DFT results

- Au2 Co3 Ga8 (Cmmm, no. 65): r2SCAN electric field gradient Vzz at Au -5.46 ×10²¹ V/m², electric field gradient asymmetry η at the gold nucleus 0.27, absolute value of eQV_zz/h at the gold nucleus 72.2 MHz, highest nuclear quadrupole resonance frequency of gold 36.5 MHz
- Ir2 Mg2 Nb1 (Cmmm, no. 65): r2SCAN electric field gradient Vzz at Ir 5.52 ×10²¹ V/m², electric field gradient asymmetry η at the iridium nucleus 0.43, absolute value of eQV_zz/h at the iridium nucleus 109 MHz, highest nuclear quadrupole resonance frequency of iridium 56.1 MHz